## Ge9 Si1 Sn2 (P3m1, no. 156)
GFN1-xTB (tight binding) results
lowest q = 0 optical phonon frequency ν<sub>opt</sub> (minus sign if imaginary): 24.18 cm⁻¹